DFT results

NbCo₈ (space group I4/mmm, tetragonal), on the lattice of MnCo8 | DFT (PBEsol) | magnetic moment: 1.11 μB per atom
ZnMoO4 (space group P2/c) | DFT (PBEsol) (remark: doubtful: two programs disagree under PBEsol) | extinction coefficient at 193 nm: 1.020
MoTlO4 (space group Cmmm) | BEEF-vdW | volume: 13.6 Å³ per atom
Nb₅Sb (space group Cmmm, orthorhombic), on the lattice of Nb5Bi | DFT (PBEsol) | density of states within about 0.2 eV of the Fermi level: 0.869 states/eV per atom
Zr₄Ni₅Ag₃Sn₄ (space group P4̄3m, cubic), on the lattice of Zr4Ag3Pd5Sn4 | HSE06 hybrid DFT | density of states within about 0.4 eV of the Fermi level: 0.287 states/eV per atom
Ge₄Sn₂STe₅ (space group P3m1, trigonal) | DFT (PBEsol) | shear modulus (Hill average): 29.77 GPa | Young's modulus (Hill average): 72.64 GPa | elastic constant C11: 97.67 GPa | elastic constant C12: 20.95 GPa | elastic constant C13: 27.57 GPa
Zn₄SSe₂Te (space group C222, orthorhombic) | DFT (PBEsol) | electron effective mass: 0.10 electron masses
Cu₂ZnI₄ (space group Fmm2, orthorhombic) | r2SCAN meta-GGA | electron effective mass: 0.26 electron masses
Ru4Ir5 (space group I4/mmm) | DFT (PBEsol) | density of states within about 0.2 eV of the Fermi level: 0.885 states/eV per atom | shear modulus (Hill average): 250.5 GPa | Young's modulus (Hill average): 613.3 GPa | elastic constant C11: 728.5 GPa | elastic constant C12: 142.9 GPa | elastic constant C13: 241.6 GPa
NiAuSn₂ (space group P2₁/m, monoclinic) | DFT (PBEsol) (remark: without LO-TO splitting) | highest zone-center phonon: 192 cm⁻¹
CdRh₂Se₄ (space group C2/m, monoclinic) | SevenNet-l3i5 (machine-learned potential) | bulk modulus: 56 GPa
C2Cl6Zn (space group P21/c), at 2 GPa | HSE06+D3 | lattice constant a: 5.402 Å | lattice constant b: 8.623 Å | lattice constant c: 9.973 Å | density: 2.505 g/cm³ | mean distance to the nearest neighbour: 1.784 Å
Ca₂LaInS₄ (space group Imma, orthorhombic), Imma order with 62% unlike pairs | HSE06 hybrid DFT (remark: doubtful: it includes the strain energy of another functional's geometry) | energy relative to the P2/m order: 10.19 meV/atom
Ti₃GaN₂ (space group P6₃/mmc, hexagonal), at 7.5 GPa | r2SCAN meta-GGA | lattice constant a: 2.961 Å | lattice constant c: 17.92 Å | density: 5.889 g/cm³ | mean distance to the nearest neighbour: 2.171 Å | shortest distance from Ga to its first shell of neighbours: 2.721 Å | longest distance from Ga to its first shell of neighbours: 2.961 Å
MnNi₅ (space group C2/m, monoclinic) | MACE-MPA-0 (machine-learned potential) | volume: 11.3 Å³ per atom
SnPtS2Se2 (space group Pm) | HSE06+D3(BJ) | calculated band gap: 1.12 eV
ZnMoN₂ (space group P6₃mc, hexagonal) | WC | density of states within about 0.2 eV of the Fermi level: 0.036 states/eV per atom
MnFe5Al6 (space group P4/mmm), +3.38% shear strain between [110] and [001] | DFT-LDA | density of states within about 0.4 eV of the Fermi level: 1.179 states/eV per atom | spin polarisation near the Fermi level: -46.14 % | largest spin moment on one atom: 1.990 μB
Pb₅HgS₃Te₃ (space group P3m1, trigonal) | r²SCANh | onset of strong absorption (10 per μm): 1.478 eV | reflectance at 589 nm: 50.43 % | refractive index at 589 nm: 5.230 | extinction coefficient at 589 nm: 1.841 | refractive index at 193 nm: 1.137 | extinction coefficient at 193 nm: 1.612
Pt₂AgCu₂ (space group I4mm, tetragonal), on the lattice of Co2AgCu2 | DFT (PBEsol) | density of states within about 0.2 eV of the Fermi level: 0.646 states/eV per atom
Sc₄CoCu₃ (space group P4/mmm, tetragonal) | PBEsol+DMFT | largest lasting moment of a d shell in the paramagnet: 0.312 μB | largest instantaneous moment of a d shell: 1.424 μB | mass enhancement of the quasiparticles: 1.193
In₄B₃N₂As₅ (space group R3m, rhombohedral) | DFT (PBEsol) | density of states within about 0.4 eV of the Fermi level: 0.313 states/eV per atom
Sr₆In₂O (space group Fm3̄m, cubic) | HSE06 hybrid DFT | volume: 34.2 Å³ per atom
BaYAgSe₃ (space group Cmcm, orthorhombic), +1% biaxial strain in the (001) plane | r2SCAN meta-GGA | energy relative to the unstrained cell: 1.612 meV/atom | mean in-plane stress, positive in tension: 0.985 GPa
Co8Al (space group I4/mmm), no spin | r2SCAN meta-GGA | density of states within about 0.4 eV of the Fermi level: 1.952 states/eV per atom | energy relative to the ferromagnetic start: 453.1 meV per Co atom
Zr₃Co₄Si₄ (space group Immm, orthorhombic), -2.4% biaxial strain in the (001) plane, other dimensions held | DFT (PBEsol) | density of states within about 0.4 eV of the Fermi level: 0.652 states/eV per atom | energy relative to the unstrained cell: 24.24 meV/atom | mean in-plane stress, positive in tension: -12.43 GPa
Fe₂As₂O₇ (space group P2₁/c, monoclinic) | DFT (PBEsol) | density: 4.622 g/cm³ | mean distance to the nearest neighbour: 1.772 Å | lattice constant a: 7.211 Å | lattice constant b: 8.430 Å | lattice constant c: 10.05 Å | β of the conventional cell: 118.6 °
Ga3BP4 (space group I-42m), I-42m order | PET-OMAD-S (machine-learned potential) | formation energy: -0.32 eV per atom
Mn₅Pd (space group P3̄m1, trigonal) | DFT (PBEsol) (remark: doubtful) | formation energy: 0.09 eV per atom
Tl₂BaPb₂Te₄ (space group C2/m, monoclinic) | PET-OMat-S (machine-learned potential) | volume: 39.3 Å³ per atom
karrooite (MgTi2O5) (space group Cmcm), +5.4% shear strain between [010] and [100] | r2SCAN meta-GGA | energy relative to the unstrained cell: 5.722 meV/atom | shear stress: 2.995 GPa
LaY₄ (space group I4/m, tetragonal) | PET-OMat-S (machine-learned potential) (remark: without LO-TO splitting) | highest zone-center phonon: 120 cm⁻¹